Calculated properties

crystal	space group	functional	result
Ca2Ag3Ge	Fmmm	r2SCAN	shortest Ag–Ge bond length 2.59 Å; shortest Ca–Ag bond length 3.21 Å
hexagonal MgIn₂Ga₆	P6/mmm	r2SCAN	dNN(Ga–Ga) 2.46 Å; shortest Mg–Ga bond length 3.19 Å; shortest In–Ga bond length 3.20 Å
Rb3Cr2Br9	P63/mmc	r2SCAN+U+rVV10	shortest Cr–Br bond length 2.45 Å; shortest Rb–Br bond length 3.57 Å
MgZn11Ga	C2/m	r2SCAN	dNN(Zn–Zn) 2.53 Å; shortest Zn–Ga bond length 2.57 Å; shortest Mg–Zn bond length 3.09 Å
tetragonal TiRhPtIn	I4̄m2	r2SCAN	shortest Rh–In bond length 2.78 Å; shortest Ti–Pt bond length 2.78 Å; shortest Ti–Rh bond length 2.78 Å
cubic GdBe₁₃	Fm3̄c	r2SCAN	dNN(Be–Be) 2.14 Å; shortest Gd–Be bond length 3.01 Å
ZrCr3	R-3m	r2SCAN	dNN(Cr–Cr) 2.44 Å; shortest Zr–Cr bond length 2.94 Å
BaPtAs2	Cm	r2SCAN+rVV10	shortest Pt–As bond length 2.48 Å; dNN(As–As) 2.49 Å; shortest Ba–Pt bond length 3.16 Å
orthorhombic V₂RhIr	Cmmm	r2SCAN	shortest V–Ir bond length 2.65 Å; shortest V–Rh bond length 2.65 Å
K2Ga2Sn	I4/mmm	r2SCAN	dNN(Ga–Ga) 2.47 Å; shortest Ga–Sn bond length 2.92 Å; dNN(K–K) 3.42 Å; shortest K–Sn bond length 3.63 Å
hexagonal Zr₃Pd₂CuZn₃	P6̄2m	r2SCAN	shortest Cu–Zn bond length 2.50 Å; shortest Pd–Zn bond length 2.70 Å; shortest Zr–Pd bond length 2.78 Å
orthorhombic Ca₂Pd₆BAs	Pmmn	r2SCAN	shortest Pd–B bond length 2.05 Å; shortest Pd–As bond length 2.46 Å; shortest Ca–Pd bond length 2.97 Å
orthorhombic CaPa₂F₁₁	Ibam	r2SCAN	shortest Pa–F bond length 2.15 Å; shortest Ca–F bond length 2.37 Å
Cs2MnPdBr6	Fm-3m	r2SCAN+U+rVV10	shortest Mn–Br bond length 2.65 Å; shortest Pd–Br bond length 2.67 Å; shortest Cs–Br bond length 3.76 Å
B1 CeTe	-	r2SCAN+rVV10	shortest Ce–Te bond length 3.20 Å
Ba2MgAu4Al3	P-4m2	r2SCAN	shortest Au–Al bond length 2.65 Å; shortest Mg–Au bond length 2.73 Å; shortest Ba–Au bond length 3.49 Å
trigonal C₆H₆IN	P3₂	r2SCAN+rVV10	shortest H–N bond length 1.01 Å; shortest C–H bond length 1.08 Å; dNN(C–C) 1.38 Å; shortest C–N bond length 1.38 Å; shortest C–I bond length 2.11 Å
orthorhombic LiBaNpTe₃	Cmcm	r2SCAN+rVV10	shortest Li–Te bond length 2.75 Å; shortest Np–Te bond length 3.13 Å; shortest Ba–Te bond length 3.47 Å
orthorhombic Cr₄RhIr₃	Pmma	r2SCAN	shortest Cr–Ir bond length 2.64 Å; shortest Cr–Rh bond length 2.65 Å
orthorhombic SrCa₅Ga₆	Cmmm	r2SCAN	shortest Ca–Ga bond length 3.09 Å; shortest Sr–Ga bond length 3.28 Å
orthorhombic NaSb₃O₄Cl₂	Amm2	r2SCAN	shortest Sb–O bond length 2.13 Å; shortest Na–O bond length 2.46 Å; shortest Na–Cl bond length 3.01 Å
triclinic CsV₂Br₈	P1̄	r2SCAN+U+rVV10	shortest V–Br bond length 2.32 Å; shortest Cs–Br bond length 3.78 Å
hexagonal YMg₄Au	P6̄2m	r2SCAN	shortest Mg–Au bond length 2.64 Å; shortest Y–Au bond length 3.07 Å
Ni2VTeSe2	P21/m	r2SCAN+rVV10	shortest Ni–Se bond length 2.33 Å; shortest V–Se bond length 2.40 Å; shortest Ni–Te bond length 2.47 Å
monoclinic Rb₄GaBr₇	C2	r2SCAN+rVV10	shortest Ga–Br bond length 2.32 Å; shortest Rb–Br bond length 3.29 Å
monoclinic Pd₅Si	C2/m	r2SCAN	shortest Pd–Si bond length 2.41 Å
orthorhombic Y₆Co₂Ru	Immm	r2SCAN	dNN(Co–Co) 2.12 Å; shortest Y–Co bond length 2.73 Å; shortest Y–Ru bond length 2.81 Å
AgWCl6	P-1	r2SCAN+U+rVV10	shortest W–Cl bond length 2.33 Å; shortest Ag–Cl bond length 2.65 Å
tetragonal Cu₅Zn₂Al	I4/mmm	r2SCAN	shortest Cu–Al bond length 2.55 Å; dNN(Cu–Cu) 2.55 Å; shortest Cu–Zn bond length 2.56 Å
triclinic C₁₈H₁₁BF₅NO	P1̄	r2SCAN+rVV10	shortest C–H bond length 1.08 Å; shortest C–O bond length 1.32 Å; shortest C–F bond length 1.34 Å; shortest C–N bond length 1.35 Å; dNN(C–C) 1.36 Å; shortest B–F bond length 1.39 Å
monoclinic Ba₃Fe₂Ge₄O₁₄	C2	r2SCAN+U	shortest Ge–O bond length 1.71 Å; shortest Fe–O bond length 1.84 Å; shortest Ba–O bond length 2.58 Å
monoclinic Ca₈RhSn₂	C2/m	r2SCAN	shortest Ca–Rh bond length 2.91 Å; shortest Ca–Sn bond length 3.22 Å